Calculations on the gas-phase reaction Ta(OH)Cl4 + H2O → Ta(OH)2Cl3 + HCl with ωB97M-V//ωB97X-D3(BJ) yield an Eckart-barrier tunneling enhancement factor at the highest saddle point at 100 °C of 1.2, an Eckart-barrier tunneling enhancement factor at the highest saddle point at 200 °C of 1.1, an Eckart-barrier tunneling enhancement factor at the highest saddle point at 300 °C of 1.1 and an Eckart-barrier tunneling enhancement factor at the highest saddle point at 400 °C of 1.1.